compound  symmetry  system  method  remark  defect formation energy [eV]
Ti2MoAl5  P4/mmm  neutral Mo-on-Ti antisite (site 2 of 2), 32-atom cell, from the pure elements  TM  doubtful: it includes the strain energy of another functional's geometry  0.44